Q: What does DFT-PBEsol give for t-ZrO$_2$:Sr (P42/nmc) with 6.25% Sr on the cation sublattice and 3.12% charge-compensating V_O on the O sublattice (+2% biaxial strain relative to the polar phase's (111) plane, lowest-energy orientation for this phase, one Zr$_{30}$Sr$_2$O$_{62}$ SQS cell) (remark: the same calculation in r2SCAN+rVV10 missed its lab check; the tetragonal cell has distorted in this method)?
A: The ΔE relative to the m-phase film is -22.5 meV per formula unit.

Q: What does DFT-PBEsol give for t-Hf$_{0.5}$Zr$_{0.5}$O$_2$:Al (P42/nmc) with 12.5% Al on the cation sublattice and 3.12% charge-compensating V_O on the O sublattice (+2% biaxial strain relative to the polar phase's (001) plane, lowest-energy orientation for this phase, one Hf$_{14}$Zr$_{14}$Al$_4$O$_{62}$ SQS cell) (remark: the same calculation in r2SCAN+rVV10 missed its lab check; the tetragonal cell is distorted, and is tetragonal only on average)?
A: The ΔE relative to the m-phase film is 51.3 meV per formula unit.